Computed values

scalar-relativistic PBE0 gives a free pair of neutral lanthanum and lead atoms (lowest state found, E(AB) − E(A) − E(B)) (remark: not checked against measurements; lacks spin-orbit coupling, which matters here) an interatomic potential at 1.2 Å of 165.8 eV, an interatomic potential at 1.3 Å of 112.9 eV, an interatomic potential at 1.4 Å of 77.95 eV, an interatomic potential at 1.5 Å of 54.11 eV, an interatomic potential at 1.6 Å of 37.46 eV and an interatomic potential at 1.8 Å of 17.18 eV.